Simulation summary

Q: What does r2SCAN ΔSCF on r2SCAN+rVV10 geometries give for a surface Si atom (bonded to 3 Si, and to C of the adsorbate; 1.9 Å below the adsorbate-free surface's top heavy atom) beside reacted AlMe3 (split into C2H6AlCl (with Cl from the slab, with no bond to the surface) and CH3 (on Si)) on chlorine-passivated Si(100)-2×1 surface with a single Cl on every dimer atom (coverage = 0.85/nm2) (remark: its lab check passed, but had no case like this; other products may be lower)?
A: The Si 2p3/2 XPS binding energy referred to the vacuum level of the surface before adsorption and calibrated to a single measured peak is 105.13 eV, the XPS chemical shift of Si 2p3/2 from the substrate component is 0.21 eV, the initial-state term of ΔEB(Si 2p3/2) relative to the substrate line is -0.01 eV and the Si 2p3/2 core-level shift from the substrate line (final-state part only) is 0.22 eV.

Task: estimate the r2SCAN with HSE06 band edges result for the H_N defect in sinoite (N2OSi2) (μi = μi(pure element) for every species) (remark: not checked against measurements).
Answer: energy of defect formation with the Fermi level at the gap centre 5.18 eV and equilibrium charge state for a mid-gap Fermi level 0.00 e